Simulation summary

Formula  Case  Functional  Remark  Interstitial-F binding energy (positive if bound) relative to 2 separate F_i 4.2 Å into amorphous Al2O3, Fermi energy at the a-InGaZnO4 VBM [eV]  Binding energy of 2 F atoms relative to separate interstitials 4.2 Å into amorphous Al2O3 (positive if bound), Fermi level in the middle of the amorphous InGaZnO4 band gap [eV]  Binding energy (positive if bound) relative to 2 separate atoms of interstitial F 4.2 Å into the amorphous Al2O3, Fermi level at the CBM of amorphous InGaZnO4 [eV]
defect complex V_O + 2 F near the heterointerface of an amorphous Al2O3 film on amorphous InGaZnO4  a-Al2O3 side of interface 2, d = 0.4 Å  r2SCAN  one site in one model; includes a wider rearrangement of the stack; an unsure charge correction; a lower structure may be missing; not checked against measurements  2.07  2.07  2.07